When RbLiSi2Te3 (R3c) is calculated with r2SCAN, the electronic contribution to the dielectric constant is 6.52, the lowest zone-center optical phonon frequency is -6 cm-1 and the ω_max(Γ) with LO–TO splitting is 339 cm-1.
We ran r2SCAN on Ac2CuSbTe5 (Pnma, no. 62) and found that its electronic contribution to the dielectric constant is 14.80, its lowest zone-center optical phonon frequency is 15 cm-1, its ω_max(Γ) with LO–TO splitting is 188 cm-1, its ⟨Z*⟩(Sb) is 4.96 e and its greatest of the three principal refractive indices is 3.99.
When lithium indium ditelluride (P-4m2, no. 115) is calculated with r2SCAN, the electronic contribution to the dielectric constant is 6.63.
When Hf2ZrO6 (I41/amd) is calculated with r2SCAN0, the electronic contribution to the dielectric constant is 3.58, the lowest zone-center optical phonon frequency is 30 cm-1 and the ω_max(Γ) with LO–TO splitting is 801 cm-1.
When Sr8Be2GeSi5O16(BO3)4 (P2, no. 3) is calculated with r2SCAN, the electronic contribution to the dielectric constant is 2.86, the lowest zone-center optical phonon frequency is 79 cm-1 and the ω_max(Γ) with LO–TO splitting is 1426 cm-1.
When MgGaSiN3 (Cc, no. 9) is calculated with r2SCAN, the electronic contribution to the dielectric constant is 4.47, the lowest zone-center optical phonon frequency is 184 cm-1, the ω_max(Γ) with LO–TO splitting is 1003 cm-1 and the mean infrared-active phonon frequency is 493 cm-1.
When clinopyroxene zinc metasilicate is calculated with r2SCAN, the electronic contribution to the dielectric constant is 3.05, the lowest zone-center optical phonon frequency is 97 cm-1, the ω_max(Γ) with LO–TO splitting is 1125 cm-1 and the mean infrared-active phonon frequency is 204 cm-1.
We ran r2SCAN on BeTiGeO5 (Pnma, no. 62) and found that its electronic contribution to the dielectric constant is 4.39, its lowest zone-center optical phonon frequency is 55 cm-1 and its ω_max(Γ) with LO–TO splitting is 1119 cm-1.
When Tl2Hg4AlBr3Cl6 (P1, no. 1) is calculated with HSEsol, the electronic contribution to the dielectric constant is 3.71, the lowest zone-center optical phonon frequency is 16 cm-1 and the ω_max(Γ) with LO–TO splitting is 517 cm-1.
We ran HSEsol on MgZn2As2 (P-3m1) and found that its electronic contribution to the dielectric constant is 12.15, its lowest zone-center optical phonon frequency is 80 cm-1 and its ω_max(Γ) with LO–TO splitting is 279 cm-1.
We ran r2SCAN on KTlRe2O8 (P21, no. 4) and found that its electronic contribution to the dielectric constant is 2.89, its lowest zone-center optical phonon frequency is 21 cm-1 and its ω_max(Γ) with LO–TO splitting is 1000 cm-1.
We ran HSEsol on AgIn3Sb2Te2 (P-4m2, no. 115) and found that its electronic contribution to the dielectric constant is 11.37, its lowest zone-center optical phonon frequency is 35 cm-1 and its ω_max(Γ) with LO–TO splitting is 195 cm-1.